{"compound": "Mg4La2Zn3Hg", "space_group": "Amm2", "method": "DFT-PBEsol", "formation enthalpy [eV per atom]": -0.26}
{"compound": "Sc4AsSbBi2", "space_group": "P2/m", "method": "DFT-r2SCAN", "formation enthalpy [eV per atom]": -1.09}